Task: estimate the BEEF-vdW result for the (10-11) surface of ScCr6Ge6 (P6/mmm) (7.6 Å film) (remark: doubtful: the cells may be in different spin or electronic states, so their differences needn't come from the stated change).
Answer: electron work function 4.67 eV